Calculated properties

* rhombohedral Sb2Te3 in R-3m, interstitial Au: DD-RSH-CAM nearest-neighbor Au-Te distance (charge state +1) 2.91 angstrom, nearest-neighbor Au-Sb distance (charge state -1) 2.64 angstrom
* α-As2Te3, point defect Au_As, at the 4i position with 6 Te nearest neighbours at 2.87 Å on average: r2SCAN+rVV10 (remark: this charge state isn't settled) nearest-neighbor Au-Te distance (charge state +1) 2.65 angstrom, Au off-site displacement, q = +1 0.17 angstrom, nearest-neighbor Au-Te distance (charge state 0) 2.65 angstrom, Au off-site displacement, q = 0 0.12 angstrom, nearest-neighbor Au-Te distance (charge state -2) 2.60 angstrom, Au off-site displacement, q = -2 1.38 angstrom